Calculated properties

| crystal | symmetry | case | method | remark | result |
|---|---|---|---|---|---|
| triclinic Ca₆Ir₃PdSr₄ | P1 | - | HSE06 | - | theoretical band gap 0.00 eV |
| BaPt2GeBi | P21/m | (100) surface, 4.8 Å film | HSE06 | doubtful | DOS within ~0.2 eV of EF 0.691 states/eV per atom |
| (110)-oriented orthorhombic H₆PtSr₂ surface | Cmce | 10.3 Å thick layer | r2SCAN | - | ionization potential (IP) 3.98 eV |
| Pt3CuAl6 | P3m1 | (11-20) surface, 8.4 Å film | HSE03 | - | E_vac − EF 4.74 eV |
| (101̄0)-oriented hexagonal TaTi₂Zn₆ surface | P6/mmm | 18.9 Å thick layer | r2SCAN | - | surface formation energy 1.79 J/m² |
| Y3GeTe2 | Immm | (100) surface, 4.2 Å film | HISS | - | theoretical band gap 0.00 eV |
| tetragonal Al₂CuRu₂ | P4/m | - | LDA | doubtful: it includes the strain energy of another functional's geometry | enthalpy of formation -0.38 eV atom⁻¹ |
| (101)-oriented tetragonal Ga₂MoNb₂ surface | P4/mbm | 7.8 Å thick layer | r2SCAN | - | E_vac − EF 4.03 eV |
| monoclinic CrS₅SeTa₂ | Cm | - | r²SCAN+D3(BJ) | - | magnetic moment per atom 0.22 μ_B/atom |
| MnAlSi | I4mm | - | PBEsol | - | softest optical mode frequency at q = 0 (negative if unstable) 304.1 cm⁻¹ |
| tetragonal AuGa₂SrZn | I4̄m2 | Vac_Ga[0] center, 25-atom simulation cell, with respect to the elemental phases | BEEF-vdW | doubtful: it includes the strain energy of another functional's geometry | E_f 0.64 eV |
| cubic AlOY₃ | Pm3̄m | - | optB88-vdW | - | DOS within ~0.4 eV of EF 0.572 states/eV per atom |
| orthorhombic Al₄Au₃Ca₂Si₂ | Cmmm | - | PBEsol | without LO-TO splitting | highest phonon wavenumber at q = 0 (without LO–TO splitting) 391 cm⁻¹ |
| (112̄0)-oriented rhombohedral CaGaPdZn surface | R3m | 6.5 Å thick layer | r2SCAN | - | DOS within ~0.2 eV of EF 0.426 states/eV per atom |
| Pd3AuBi6Sb2 | R-3 | (0001) surface, 4.0 Å film | HSE06 | doubtful: the cells may differ in a second way, such as a distortion that only some of them made, so their differences needn't come from the stated change | E_vac − EF 3.90 eV |
| rhombohedral KP₃Zn₄ | R3̄m | Hg_Zn center (4-fold site), 1/16 substitution | PET-OMat-S (machine-learned potential) | - | substitutional energy 0.86 eV |
| tetragonal dicesium pentafluoroaluminate (Cs₂AlF₅) | P4/mmm | Ga_Al center, 1/4 substitution | PBEsol | - | theoretical maximum gap around the Fermi energy 5.883 eV; theoretical highest occupied to lowest unoccupied eigenvalue gap 5.883 eV |
| tetragonal Cu₃NiPd₄ | P4/mmm | Li_Cu center (site 2 of 3), 1/12 substitution | PET-OMat-S (machine-learned potential) | - | substitutional energy -0.79 eV |
| tetragonal CCoLa | P4₂/mmc | Hᵢ[0] center, supercell of 24 atoms | BEEF-vdW | - | DOS within ~0.4 eV of EF 0.653 states/eV per atom |
| (100)-oriented orthorhombic La₂N₃OTa surface | Immm | 5.9 Å thick layer | r2SCAN | - | electron affinity (EA) 1.86 eV |
| orthorhombic AuGa₂PdSr | Cmme | - | r2SCAN | - | DOS within ~0.4 eV of EF 0.465 states/eV per atom |
| (110)-oriented tetragonal BC₃Sc₃ surface | P4/mmm | 9.3 Å thick layer | PBEsol | - | surface formation energy 1.32 J/m² |
| orthorhombic Al₁₀Hg₂NbTaTi₂ | Pmm2 | two solute atoms far from each other | optB88-vdW | - | DOS within ~0.4 eV of EF 0.503 states/eV per atom |
| TiNbTa4Ni2Al16 | Fmm2 | - | SOGGA | doubtful: it includes the strain energy of another functional's geometry | energy relative to the composition-weighted average of TiTa₂NiAl₈ and NbTa₂NiAl₈ in their Fmmm forms 0.803 meV/atom |